Calculated properties

Crystal; Space group; System; Functional; Result; expt.
KCo2PS; I4mm; -; a learned potential, on a structure that the potential relaxed and DFT didn't; "volume by a learned potential, on a structure that it relaxed and DFT didn't 17.32 Å³ per atom; formation energy by a learned potential, on a structure that it relaxed and DFT didn't -0.647 eV per atom; energy above rivals by a learned potential, on a structure that it relaxed and DFT didn't 172 meV per atom"; -
Y2NbO5; P212121; -; r²SCAN; "density 5.41 g/cm³; energy above competing phases 92 meV/atom; cohesive energy 7.05 eV/atom"; -
ScTiSbO6; P21/c; -; r2SCAN+rVV10; net magnetic moment 0.00 μB per atom; -
RbNbO3; R-3; -; HSE06; computed band gap 5.45 eV; -
Ag5GeVO7; P21; -; r²SCAN; computed band gap 0.78 eV; -
MgFe2Ir4Al; P4/mmm; -; r²SCAN; "largest atomic moment 3.49 μB; magnetisation 0.96 T; size of the spin polarisation at Fermi level 80 %; lead of parallel spins over the best other order 164.2 meV per magnetic atom"; -
SrTiO2; P4/mmm; -; r2SCAN+U; formation energy -2.84 eV per atom; -
Ge2NbO6; P21/c; -; r²SCAN; volume 10.0 Å³ per atom; -
LuMnCoSi2; P4/nmm; -; r²SCAN; volume 14.5 Å³ per atom; -
Nb5MoBiSb(110) surface; Pmm2; -; r²SCAN; surface energy 1.93 J/m²; -
Y7Ge; P63/mmc; -; r²SCAN; computed band gap 0.00 eV; -
cubic AlP; -; -; PBEsol; computed band gap 1.45 eV; band gap = 2.5 eV (sphalerite, 298 K)
LiPaUO6; C2/c; -; DD-r2SCANH with spin-orbit coupling; excess of the least direct gap over the band gap by DD-r2SCANH 0.04 eV; -
GeIr2O5; Cmcm; -; r²SCAN; computed band gap 0.00 eV; -
BaS3O9; C2; -; HSE06; computed band gap 4.32 eV; -
Al2O3; Cmc21; (010) surface; r²SCAN; surface energy 1.37 J/m²; Al2O3 (phase not stated): mean surface energy = 0.9 J/m²
Mg3B7O13Cl; F-43c; -; r²SCAN; net magnetic moment 0.00 μB per atom; -
PdTaBO6; P2/m; -; r²SCAN; volume 10.2 Å³ per atom; -
BiB2Se6; P-1; -; r2SCAN+rVV10; volume 27.5 Å³ per atom; -
YScAl2O3N2; Cmcm; -; r²SCAN; formation energy -2.68 eV per atom; -
Dy2MgS4; Fd-3m; -; PBEsol; "density 4.70 g/cm³; energy above competing phases 61 meV/atom"; Dy2MgS4 (MnY2S4 type, Cmc21): density = 5.26 g/cm³ (X-ray)
CaCoCrVSe6; P2/c; -; r²SCAN; volume 22.5 Å³ per atom; -
ZnPtO2; P42/m; -; r²SCAN; "density 9.82 g/cm³; energy above competing phases 130 meV/atom; cohesive energy 4.16 eV/atom"; -
Ca4Cu2ZnSn5; Pm; -; r²SCAN; formation energy -0.48 eV per atom; -